Simulation summary

methylated a-SiO$_2$ (SiOCH model) with 2.8 Si-CH$_3$ and 1.4 OH per nm², reaction nPrCOOH → C4H7O2* + H* (by O-H scission, opening one of the surface's Si-O bonds; nPrCOOH = butanoic acid), 10 Pa gas pressure, 1.45 nm² cell by transition-state theory on r2SCAN+rVV10 (remark: this method missed its lab check on sticking probabilities; one patch of a glass that a learned potential made; the product can fall back, so it assumes a further step that takes 1 s; the slab may have a lower form; with estimated vibrations) -> log10 of the net rate per site in s⁻¹ at 150 °C, ignoring competing reactions -14.2, log10 of the net rate per site in s⁻¹ at 250 °C, ignoring competing reactions -14.3, log10 of the net rate per site in s⁻¹ at 350 °C, ignoring competing reactions -14.4, log10 of the net rate per site in s⁻¹ at 450 °C, ignoring competing reactions -14.4